Simulation summary

Q: What does r2SCAN+rVV10 give for a freestanding HfO₂ membrane with (010) faces and 8 cation layers, derived from the antipolar orthorhombic Pbca polymorph (indexing cell: 10.0 × 5.2 × 5.0 Å, adsorbates: none) (remark: not checked against measurements)?
A: The specific surface energy (mean of both faces) is 2.23 J/m2, the energy above the bulk monoclinic (P21/c) polymorph is 461.6 meV per cation, the E_rel of the parent crystal (reference: bulk monoclinic P21/c) is 24.0 meV per cation and the absolute difference in E_vac between the top and bottom surfaces is 0.00 eV.